Calculated properties

gaseous W(NtBu)2(NMe2)2, name: bis(tert-butylimido)bis(dimethylamido)tungsten (BTBMW) by ωB97X-D3(BJ) => shortest center-to-ligand W-N distance 1.756 angstrom, largest W–N separation between centre and ligand 1.967 angstrom, smallest nitrogen–tungsten–nitrogen angle 107 deg, largest angle subtended at W by two N atoms 116 deg